## V_C near the nitrided SiO<sub>2</sub>/4H-SiC interface on the polar faces, d = 3.8 Å into 4H-SiC, interface 1, 4H-SiC (0001) (Si face)/nitrided SiO<sub>2</sub>
TASK results
remark: one site in one model; the same calculation in HSE06 missed its lab check
transition level above valence band of 4H-SiC (+2/+1): 1.17 eV
transition level above valence band of 4H-SiC (+1/0): 1.33 eV
transition level above valence band of 4H-SiC (0/-2): 2.18 eV